Computed values

- NpSi [Cmcm]: r2SCAN electronic density of states near the Fermi level (within about 0.2 eV) 1.839 states/eV per atom
- Sc4Sb4SeS3 [I4mm]: r2SCAN mean atomic volume 22.2 Å³/atom
- α′-Ag3In [Pm-3m], Gd substituting for Ag, 1 in 24: PBEsol+SOC electronic density of states near the Fermi level (within about 0.4 eV) 0.378 states/eV per atom, cell spin magnetic moment 7.172 μB, highest spin magnetic moment among all atomic sites 6.820 μB, largest single-atom μ_orb (magnitude) 0.067 μB
- Nb3S4 [P63/m], aluminum substitutional on niobium, on 1 of 12 sublattice sites: r²SCAN+rVV10 ΔE_sub 1.21 eV
- Ag2Ge4As3P3 [P1]: r2SCAN density 5.117 g cm⁻³, average nearest-neighbor distance 2.392 Å, cell length a 6.813 Å, unit-cell edge length b 6.868 Å, cell length c 6.916 Å, average distance d_avg from P to the 4 nearest atoms 2.405 Å
- Hf5NbIn2 [C2/m], magnesium substitutional on indium, on 1 of 8 sublattice sites: r²SCAN+rVV10+SOC electronic density of states near the Fermi level (within about 0.4 eV) 0.827 states/eV per atom
- VPd11 [Cmmm]: MACE-MPA-0 (machine-learned potential) Hill shear modulus 56.35 GPa, polycrystalline Young's modulus (Hill) 151.2 GPa, Poisson's ratio (Voigt–Reuss–Hill average) 0.342, isotropic aggregate V_P 4.588 km s⁻¹, speed of sound (shear waves, polycrystal) 2.251 km s⁻¹, Debye temperature from elastic constants 303.8 K
- Bi6Cu2SiGeSe14 [P3]: MS-B86bl (remark: doubtful: it includes the strain energy of another functional's geometry) E_form -0.23 eV/atom
- Ti4CuPt3Al8 [I4/mmm]: r2SCAN formation energy referenced to the P4/mmm phases of TiCuAl2 and TiPtAl2 -12.71 meV per atom
- TiS2I2 [C2/m], neutral S vacancy (site 1 of 2), 30-atom cell, from the pure elements: SevenNet-l3i5+D3(BJ) (machine-learned potential) defect formation energy 0.47 eV
- MoSi2-type Ti2Pd [I4/mmm], Al substituting for Ti, 1 in 18: r2SCAN electronic density of states near the Fermi level (within about 0.4 eV) 0.732 states/eV per atom
- Rh2Pt5 [C2/m]: vdW-DF3-opt2 (remark: doubtful: it includes the strain energy of another functional's geometry) E_form -0.01 eV/atom
- SrCa2Te3 [P-3m1], iodine substitutional on tellurium (next to 3 Ca and 3 Sr), on 1 of 12 sublattice sites: r2SCAN computed widest gap in the density of states around E_F 2.056 eV, computed highest occupied to lowest unoccupied eigenvalue gap 0.000 eV
- Fe4Rh4Ni5 [P-1]: r2SCAN cell length a 3.704 Å, unit-cell edge length b 6.806 Å, cell length c 6.806 Å
- CaIr2Sn2 [P4/nmm]: r²SCAN+rVV10 electronic density of states near the Fermi level (within about 0.2 eV) 0.434 states/eV per atom
- Y4TaN5(110) surface [I4], d_slab = 21.1 Å: r²SCAN+D3(BJ) E_vac − E_F 2.64 eV